- cubic diamond (Fd-3m) with 0.781% substitution of C by N (dopant density 1.4×10²¹ cm⁻³), periodic array of neutral dopants, at the undoped r2SCAN lattice, site symmetry 3m, no spin-orbit coupling: LAK on r²SCAN geometries (remark: not checked against measurements) N character of the CBM 4.0 %, conduction-band-edge spin splitting ΔEc (minority − majority) -0.178 eV
- Si (Fd-3m) doped with 0.781 at.% substitutional N (3.9×10²⁰ cm⁻³), periodic array of neutral dopants, at the undoped r2SCAN lattice, site symmetry 3m, no spin-orbit coupling: r²SCAN (remark: not checked against measurements; another form is close in energy, and other methods may prefer it) N character of the CBM 4.1 %, conduction-band-edge spin splitting ΔEc (minority − majority) -0.121 eV